Task: estimate the r²SCAN result for the (001) surface plane of Fe3MnV4 [P4/mmm].
Answer: γ_surf 2.74 J/m^2

Task: estimate the HSE result for Gd2Ru2O7 [Fd-3m].
Answer: computed bandgap 1.56 eV